Simulation summary

Compound	Space group	Functional	Remark	Maximum zone-center phonon frequency (no LO-TO splitting) [cm^-1]
AuPd3In2	Amm2	MACE-MPA-0 (machine-learned potential)	without LO-TO splitting	158